Computed values

Within GGA-PBEsol, the (110) surface of Pd8In (space group I4/mmm) (11.8 Å film) is found to have an E$_{vac}$ − E$_F$ of 5.12 eV.